{"formula": "aluminum orthophosphate", "sg": "P3₂, No. 145", "xc": "DD-RSH-CAM", "calculated difference between the lowest direct and fundamental band gaps (E_dir − Eg) in DD-RSH-CAM [eV]": 0.00}
{"formula": "perovskite NaSbO3", "sg": "Pnma", "xc": "DD-RSH-CAM with spin-orbit coupling", "calculated difference between the lowest direct and fundamental band gaps (E_dir − Eg) in DD-RSH-CAM [eV]": 0.00}
{"formula": "clinopyroxene MgGeO3", "sg": "C2/c", "xc": "DD-RSH-CAM with spin-orbit coupling", "calculated difference between the lowest direct and fundamental band gaps (E_dir − Eg) in DD-RSH-CAM [eV]": 0.13}